Computed values

[r2SCAN] amorphous In-Ga-Zn oxide (In:Ga:Zn = 1:3:6), O atom (bonded to 3 Ga; 3.09 Å from the defect) at an O vacancy holding one H (charge -1; as H on metal; the missing O was bonded to 1 Ga and 3 Zn; nearest metals Zn at 1.9 Å, Zn at 2.0 Å, Ga at 2.1 Å, Zn at 2.7 Å and Ga at 2.8 Å) (remark: not checked against measurements; a learned potential made the glass; metals trap two of the electrons, and in HSE06 such forms are almost never as stable as charge +1; without the cell's charged background, about 0.2 eV higher per unit of positive charge; with the core hole its sign may differ): initial-state contribution to the O 1s binding energy shift from the average over O atoms in the defect-free film = 0.30 eV, O 1s binding energy shift in the initial-state approximation, relative to the same atom without the defect = -0.21 eV
[r2SCAN] a-InGaZnO (In:Ga:Zn = 10:1:1), O atom (bonded to 2 In and 1 Ga; 3.17 Å from the defect) at interstitial H (charge -1; as a hydroxyl; nearest metals In at 2.5 Å, In at 2.7 Å, In at 2.8 Å, Ga at 2.8 Å and Ga at 2.9 Å) (remark: not checked against measurements; a learned potential made the glass; it may ionize in a larger cell; metals trap two of the electrons, and in HSE06 such forms are almost never as stable as charge +1; without the cell's charged background, about 0.2 eV higher per unit of positive charge; with the core hole its sign may differ): initial-state contribution to the O 1s binding energy shift from the average over O atoms in the defect-free film = -0.26 eV, O 1s binding energy shift in the initial-state approximation, relative to the same atom without the defect = -0.18 eV
[r2SCAN] a-InGaZnO (In:Ga:Zn = 1:4:1), O atom (bonded to 1 In, 2 Ga and 1 Zn; 3.71 Å from the defect) at an O vacancy (charge 0; the missing O was bonded to 2 Ga and 1 Zn; nearest metals Ga at 1.6 Å, Zn at 1.7 Å, Ga at 2.2 Å, Ga at 2.6 Å and In at 3.3 Å) (remark: not checked against measurements; a learned potential made the glass; with the core hole its sign may differ): initial-state contribution to the O 1s binding energy shift from the average over O atoms in the defect-free film = -0.06 eV, O 1s binding energy shift in the initial-state approximation, relative to the same atom without the defect = -0.02 eV
[r2SCAN] amorphous phase of InGaZnO₄ (3 K/ps quench), O atom (bonded to 2 In and 2 Ga; 3.56 Å from the defect) at an O vacancy (charge +2; the missing O was bonded to 1 In, 1 Ga and 1 Zn; nearest metals In at 2.1 Å, Ga at 2.4 Å, Zn at 2.7 Å, Ga at 3.6 Å and Ga at 3.7 Å) (remark: not checked against measurements; a learned potential made the glass; includes a lasting rearrangement of the glass; without the cell's charged background, about 0.2 eV higher per unit of positive charge; with the core hole its sign may differ): initial-state contribution to the O 1s binding energy shift from the average over O atoms in the defect-free film = 0.56 eV, O 1s binding energy shift in the initial-state approximation, relative to the same atom without the defect = 0.13 eV
[r2SCAN] Ga-Zn-O in the amorphous phase (Ga:Zn at. ratio 1:2), O atom (bonded to 2 Ga and 1 Zn; 2.97 Å from the defect) at interstitial H (charge -1; as a hydroxyl; nearest metals Zn at 2.5 Å, Ga at 2.5 Å, Zn at 2.6 Å, Ga at 2.7 Å and Zn at 2.8 Å) (remark: not checked against measurements; a learned potential made the glass; it may ionize in a larger cell; metals trap two of the electrons, and in HSE06 such forms are almost never as stable as charge +1; without the cell's charged background, about 0.2 eV higher per unit of positive charge; with the core hole its sign may differ): initial-state contribution to the O 1s binding energy shift from the average over O atoms in the defect-free film = -0.24 eV, O 1s binding energy shift in the initial-state approximation, relative to the same atom without the defect = -0.69 eV
[r2SCAN] In-Zn-O in the amorphous phase (In:Zn at. ratio 1:5), O atom (bonded to 1 In and 3 Zn; to 1 In and 4 Zn without the defect; 2.29 Å from the defect) at an O vacancy (charge +2; the missing O was bonded to 4 Zn; nearest metals Zn at 1.9 Å, Zn at 1.9 Å, Zn at 2.1 Å, Zn at 2.3 Å and Zn at 3.4 Å) (remark: not checked against measurements; a learned potential made the glass; includes a lasting rearrangement of the glass; without the cell's charged background, about 0.2 eV higher per unit of positive charge; with the core hole its sign may differ): initial-state contribution to the O 1s binding energy shift from the average over O atoms in the defect-free film = -0.44 eV, O 1s binding energy shift in the initial-state approximation, relative to the same atom without the defect = 0.24 eV
[r2SCAN] a-InGaZnO (In:Ga:Zn = 3:2:1), O atom (bonded to 3 In; 3.19 Å from the defect) at interstitial H (charge -1; as a hydroxyl; nearest metals Ga at 2.4 Å, In at 2.8 Å, Zn at 2.9 Å, Zn at 3.0 Å and Ga at 3.6 Å) (remark: not checked against measurements; a learned potential made the glass; it may ionize in a larger cell; metals trap two of the electrons, and in HSE06 such forms are almost never as stable as charge +1; includes a lasting rearrangement of the glass; without the cell's charged background, about 0.2 eV higher per unit of positive charge; with the core hole its sign may differ): initial-state contribution to the O 1s binding energy shift from the average over O atoms in the defect-free film = -0.75 eV, O 1s binding energy shift in the initial-state approximation, relative to the same atom without the defect = -0.03 eV
[r2SCAN] amorphous In-Ga-Zn oxide (In:Ga:Zn = 1:3:2), O atom (bonded to 1 Ga and 2 Zn; to 1 Ga and 3 Zn without the defect; 2.96 Å from the defect) at an O vacancy holding two H (charge 0; as two H on metals; the missing O was bonded to 2 Ga and 2 Zn; nearest metals Zn at 1.9 Å, Ga at 2.0 Å, Ga at 2.1 Å, Zn at 2.4 Å and Zn at 3.4 Å) (remark: not checked against measurements; a learned potential made the glass; with the core hole its sign may differ): initial-state contribution to the O 1s binding energy shift from the average over O atoms in the defect-free film = -0.56 eV, O 1s binding energy shift in the initial-state approximation, relative to the same atom without the defect = -0.13 eV
[r2SCAN] amorphous In-Zn oxide (In:Zn = 5:1), O atom (bonded to 3 In; 2.87 Å from the defect) at an O vacancy (charge 0; the missing O was bonded to 4 In; nearest metals In at 1.9 Å, In at 1.9 Å, In at 2.3 Å, In at 2.4 Å and In at 3.8 Å) (remark: not checked against measurements; a learned potential made the glass; it may ionize in a larger cell; with the core hole its sign may differ): initial-state contribution to the O 1s binding energy shift from the average over O atoms in the defect-free film = 0.15 eV, O 1s binding energy shift in the initial-state approximation, relative to the same atom without the defect = 0.38 eV
[r2SCAN] In-Ga-O in the amorphous phase (In:Ga at. ratio 1:2), O atom (bonded to 3 In and 1 Ga; 3.62 Å from the defect) at an O vacancy (charge +2; the missing O was bonded to 2 Ga; nearest metals Ga at 1.9 Å, Ga at 2.7 Å, Ga at 2.8 Å, In at 2.8 Å and Ga at 3.1 Å) (remark: not checked against measurements; a learned potential made the glass; without the cell's charged background, about 0.2 eV higher per unit of positive charge; with the core hole its sign may differ): initial-state contribution to the O 1s binding energy shift from the average over O atoms in the defect-free film = -0.39 eV, O 1s binding energy shift in the initial-state approximation, relative to the same atom without the defect = -0.01 eV
[r2SCAN] amorphous In-Ga oxide (In:Ga = 2:1), O atom (bonded to 2 In and 1 Ga; 2.53 Å from the defect) at an O vacancy holding one H (charge -1; as H on metal; the missing O was bonded to 2 In and 2 Ga; nearest metals In at 1.9 Å, Ga at 2.1 Å, In at 2.2 Å, Ga at 2.3 Å and Ga at 3.4 Å) (remark: not checked against measurements; a learned potential made the glass; it may ionize in a larger cell; metals trap two of the electrons, and in HSE06 such forms are almost never as stable as charge +1; includes a lasting rearrangement of the glass; without the cell's charged background, about 0.2 eV higher per unit of positive charge; with the core hole its sign may differ): initial-state contribution to the O 1s binding energy shift from the average over O atoms in the defect-free film = -0.20 eV, O 1s binding energy shift in the initial-state approximation, relative to the same atom without the defect = 0.27 eV
[r2SCAN] In-Zn-O in the amorphous phase (In:Zn at. ratio 1:2), O atom (bonded to 3 In; 2.44 Å from the defect) at interstitial H (charge -1; as a hydroxyl; nearest metals Zn at 2.3 Å, Zn at 2.4 Å, In at 2.8 Å, Zn at 3.0 Å and In at 3.0 Å) (remark: not checked against measurements; a learned potential made the glass; it may ionize in a larger cell; metals trap two of the electrons, and in HSE06 such forms are almost never as stable as charge +1; without the cell's charged background, about 0.2 eV higher per unit of positive charge; with the core hole its sign may differ): initial-state contribution to the O 1s binding energy shift from the average over O atoms in the defect-free film = -0.18 eV, O 1s binding energy shift in the initial-state approximation, relative to the same atom without the defect = 0.30 eV